Calculated properties

crystal & case & method & remark & adsorption energy, with more negative values meaning stronger binding [eV] & change in adsorption energy relative to the clean surface (positive = weaker binding) [eV] \\
\hline
N2 on Ru(0001) with 2.0 preadsorbed CH2CHCHCH2 per nm² & 1.02 nm² cell & rev-vdW-DF2 & this method missed its lab check on clean surfaces & -0.83 & -0.09 \\